Simulation summary

La2NiAuZn [P21/m, No. 11] by r2SCAN => shear modulus 12.0 GPa, Young's modulus 33.9 GPa, Poisson's ratio σ 0.41, crystallographic density D_x 8.65 g/cc, K 64.0 GPa, universal elastic anisotropy (A_U) 1.8
Sm5Ga3 [P4/ncc, No. 130] by r2SCAN => ρλ along the worst axis 47.2 ×10⁻¹⁶ Ω m², degree of transport spin polarisation -1 %